Simulation summary

We ran HISS on MgTiCuPt in F-43m and found that its computed bandgap energy is 0.00 eV.
We ran LDA on ordered Pd2Ge0.5Si0.5 in P4mm and found that its average volume per atom is 14.5 Å³ per atom.
When ordered Si0.5Ge0.25Sn0.25 in P3m1 (-2% (10-10) biaxial strain) is calculated with GFN1-xTB (tight binding), the energy relative to the unstrained structure is 8.502 meV per atom and the mean in-plane normal stress in the tension-positive convention is -2.767 GPa.
We ran HSE06 on SnGeSTe in R3m (+2.4% (0001) biaxial strain, out-of-plane dimension fixed) (remark: doubtful: the k-points may have missed a band edge, or a crossing of bands) and found that its computed minimum vertical band gap is 0.495 eV.
We ran r2SCAN on Sr3TiAl2O9 in P-3m1 (-0.5% (0001) biaxial strain) and found that its unit-cell edge length a is 5.392 angstrom, its c-axis length is 6.668 angstrom, its volumetric mass density is 5.031 g/cc, its average nearest-neighbor distance is 2.060 angstrom, its smallest first-neighbour distance of aluminum is 1.894 angstrom and its maximum distance from Al to its first-shell neighbors is 1.899 angstrom.
We ran HSE06 on Sr3Bi2O8 in R-3m (with the lattice vectors of Sr3V2O8) and found that its computed bandgap energy is 3.00 eV.
When TiZr2Si2 in P4/mbm is calculated with PBEsol, the ΔH_f is -0.92 eV atom⁻¹.
We ran PBEsol on BeCd3S4 in P-43m (+1% (001) biaxial strain, out-of-plane dimension fixed) and found that its energy relative to the unstrained structure is 1.592 meV per atom and its mean in-plane normal stress in the tension-positive convention is 1.423 GPa.
When Ca3HfZr2N6 in C2/m is calculated with AM05, the computed bandgap energy is 0.42 eV.
We ran PBEsol on Cd2TiSe2S2 in Fmm2 and found that its bulk modulus is 26 GPa.
When Mo2N in P-31m (on the lattice of Nb2N) is calculated with WC, the computed bandgap energy is 0.00 eV. Experiment gives unstrained Mo2N (phase not stated) a band gap of 0 eV (a metal, no gap).
When HfSH2 in Pmn2_1 (with the lattice vectors of HfSeH2) is calculated with HSE06, the computed bandgap energy is 0.83 eV.
When CdNi2Si2 in I4/mmm is calculated with PET-OMat-S (machine-learned potential), the average volume per atom is 14.7 Å³ per atom.
When Zr2CAs in R3m is calculated with PET-MAD-S 1.6 (machine-learned potential), the average volume per atom is 16.4 Å³ per atom.
We ran r2SCAN on Ga3Al3P2Sb4 in P3m1 (uniaxial strain ε = +1.5% along [11-20]) (remark: without LO-TO splitting) and found that its ω_max(Γ) is 418 1/cm.
We ran r2SCAN on Mg2SiO4 (magnesium orthosilicate) in P-3m1 (+1.5% (0001) biaxial strain, out-of-plane dimension fixed) and found that its energy relative to the unstrained structure is 3.357 meV per atom and its mean in-plane normal stress in the tension-positive convention is 3.823 GPa.
When Pt4NbW3 in I4/mmm is calculated with PBEsol (remark: doubtful), the near-Fermi-level density of states (DOS, window half-width ≈ 0.2 eV) is 0.692 states/eV per atom.
We ran r2SCAN on Zr3GeO8 in I-42m (-1% (110) biaxial strain) (remark: without LO-TO splitting) and found that its ω_max(Γ) is 772 1/cm.
We ran DD-r2SCANH on Ba2SrZnS4 in P2/m and found that its computed bandgap energy is 3.17 eV.
When HfZr4Zn in P4/mmm is calculated with TM, the near-Fermi-level density of states (DOS, window half-width ≈ 0.2 eV) is 1.288 states/eV per atom.
When Sr2MgSb2 in Cmc2_1 is calculated with PET-MAD-S 1.6 (machine-learned potential), the average volume per atom is 34.1 Å³ per atom.
We ran r2SCAN+rVV10 on Sr4AlGa3O10 in Fmm2 and found that its average volume per atom is 13.1 Å³ per atom.
When LiSrBi in P6_3/mmc is calculated with SevenNet-l3i5+D3(BJ) (machine-learned potential), the average volume per atom is 28.7 Å³ per atom.
When RuB (ruthenium monoboride) in Immm is calculated with r2SCAN, the EPC constant λ is 0.235 and the electronic mean free path at room temperature is 17.05 nm.